The reaction GeH4(g) → GeH3* + H* (dissociative adsorption) at the two atoms of one dimer (bare Si and bare Si) on clean Si(001)-2×1 (2.36 nm² cell) was studied in rev-vdW-DF2//r2SCAN+rVV10 (remark: not checked against measurements), where its adsorption energy before reaction (negative if bound) equals -0.40 eV and its reaction energy (from the separated reactants to the product) equals -2.13 eV.

Within r2SCAN, a Ga atom (bonded to 4 O; 3.78 Å from the defect) at an O vacancy (charge +2; the missing O was bonded to 1 In, 1 Ga and 2 Zn; nearest metals Ga at 2.4 Å, In at 2.5 Å, Zn at 2.5 Å, Zn at 2.8 Å and Ga at 3.2 Å) in a-InGaZnO$_{4}$ at a low density of 5.53 g/cm³ (remark: such values missed their lab check; a learned potential made the glass) is found to have a quadrupole coupling C_Q of ⁷¹Ga of 25.0 MHz and a field-gradient asymmetry η of 0.72.

Within r2SCAN, hcp Ru(0001) after random deposition of 7.9 H atoms per nm² and a subsequent anneal (average of 2 samples, 101 Å² surface supercell) (remark: not checked against measurements) is found to have a fraction of reflected electrons that keep their in-plane wavevector of 0.76 and a fraction of electrons reflected into another band of 0.24.

Within rev-vdW-DF2 on r2SCAN+rVV10 geometries, the reaction C=C + HF → C(F)-CH of one molecule with one C=C bond in hydrogenated amorphous carbon (a-C:H, 36 at.% H, C$_{96}$H$_{54}$ cell) (minimum encountered when sampling such bonds) (remark: the same calculation in r2SCAN+rVV10 missed its lab check on reaction energies; the glass is a bond-switching model) is found to have a reaction energy (from the free gas and the empty glass, negative if favourable) of -1.16 eV.

Within PBEsol on r2SCAN+rVV10 geometries, a vacuum-separated HfO$_{2}$ (001) slab containing 8 cation planes and constructed from the tetragonal structure (space group P42/nmc) (top and bottom surfaces each with 2 H$_{2}$O added per 25 Å², Miller indices of the 3.6 × 3.6 × 5.2 Å cell) (remark: not checked against measurements; it may have no barrier to the lower form; sensitive to the arrangement of H; only metastable) is found to have a magnitude of the difference between its faces' vacuum levels of 0.00 eV.

interstitial H at the Σ3 (111)[1-10] symmetric tilt grain boundary in CsCl-type IrAl (most stable interstitial site, one solute atom per 0.62 nm²) was studied in r2SCAN (remark: not checked against measurements), where its segregation energy from an interstitial site in bulk IrAl (negative if bound) equals -1.62 eV.

The reaction AsH3(g) → AsH2* + H* (dissociative adsorption) at the two atoms of one dimer (bare Ge and bare Ge) on otherwise H-covered Si(001)-2×1 (2.36 nm² cell) was studied in r2SCAN+rVV10 (remark: not checked against measurements), where its adsorption energy before reaction (negative if bound) equals -0.76 eV and its reaction energy (from the separated reactants to the product) equals -2.03 eV.

Within r2SCAN, the C–vacancy complex in Mo (space group Im-3m, #229) (C 5-fold coordinated to Mo, vacancy creation included, relative to C in diamond) (remark: not checked against measurements) is found to have a solution energy (without zero-point energy) of 2.86 eV.

A complex of a B dopant on an Al site and a vacant Al site in wurtzite AlN (charge 0, spin 3/2, about C1 symmetry, nucleus: N with 3 Al at 1.86 to 1.88 Å, 3.76 Å from the atom with the most spin) was studied in HSE06, where its net p spin on the atom (in its PAW sphere) equals 0.440 electrons.

A full inhibitor layer of butyltrihydroxysilane (bound by Si(nBu)(OH)3 → SiC4H11O3* + ½ H2) on bare Cu(111) (1.48 nm² cell, 5.4 molecules per nm²) was studied in r2SCAN+rVV10 (remark: this method missed its lab check on layers' densities and losses), where its mean reaction energy per molecule equals -1.43 eV and its reaction energy of putting back the most weakly held molecule equals -1.96 eV.

Within optB88-vdW//r2SCAN+rVV10, the reaction N-H* + Ru(PhEt)(Et-chd) → N-Ru(Et-chd)(PhEt·H)* (Ru(PhEt)(Et-chd) = (1-ethyl-1,4-cyclohexadiene)(ethylbenzene)ruthenium) at a full inhibitor layer of acetylacetone (enol) (bound by Hacac + NH2* → C5H7O2* + NH3; 3.4 per nm²) on a-Si$_{3}$N$_{4}$ with 4.3 NH$_{2}$/nm² and 4.3 NH/nm² (1.16 nm² surface unit cell) (remark: not checked against measurements; crowded by its periodic images; from a constrained structure, not a true saddle; its edge-sharing tetrahedra may be unusually reactive; one patch of a glass that a learned potential made; the slab has a lower form) is found to have an activation barrier (from the adsorbed state) of 8.24 eV.

The reaction [C5H7O2]* + Hf(NMe2)4 → NMe2* + [C5H7O2]Hf(NMe2)3* (Hf(NMe2)4 = tetrakis(dimethylamido)hafnium) at a full inhibitor layer of acetylacetone (enol) (bound by Hacac → C5H7O2* + ½ H2; 2.7 per nm²) on pristine Co(0001) (1.47 nm² surface unit cell) was studied in rev-vdW-DF2//r2SCAN+rVV10 (remark: not checked against measurements; other bonds change too), where its reaction energy (from the separated reactants to the adsorbed products) equals 0.91 eV.

the reaction Al(CH3CH(CH2)CH3)* → Al* + CH3CH(CH2)CH3* on Al/Sc-terminated Al3Sc(111) was studied in optB88-vdW//rev-vdW-DF2 (remark: the same calculation in rev-vdW-DF2 missed its lab check), where its activation barrier from the adsorbed reactant equals 1.19 eV.

Within rev-vdW-DF2, an ordered monolayer of the thiol C2H6S (R-SH → RS* + H*, R = ethyl, H* on a surface anion) on clean monoclinic ZrO$_{2}$(-111) (coverage 4.51 molecules nm⁻², 2 per surface cell) (remark: this kind of calculation missed its lab check; such changes were mostly too negative; protons moved, so the layer isn't quite the equation's product) is found to have a change in work function on coating (the step in the vacuum level, with no band bending) of -1.44 eV.

perovskite-structured CaZrO$_{3}$ ((001) film coherently strained by -1% in plane, P21/m, pseudocubic frame with a ≤ b, monodomain at 0 K and fixed strain) was studied in PBEsol (remark: not checked against measurements), where its permittivity between fields of ±1 MV/cm (normal to the film) equals 35.2, its polarization induced by 1 MV/cm (normal to the film) equals 3.03 μC/cm² and its energy density stored at 1 MV/cm (normal to the film) equals 1.49 J/cm³.

Within PBEsol, adsorbed atomic Cl on the (111) surface of Ag (space group Fm-3m) (unreconstructed, with the A step (close-packed, with a square microfacet), on the vicinal (557) surface with terraces 14.1 Å wide, one Cl per 8.6 Å of step, with Cl in the terrace's middle, in an fcc hollow, bonded to 3 Ag of the terrace) is found to have a height above the unrelaxed terrace of 1.94 Å and a shortest Cl-Ag distance of 2.59 Å.